r2SCAN run on Ti2SiC (No. 123) finished: formation energy from the elements = -0.31 eV atom⁻¹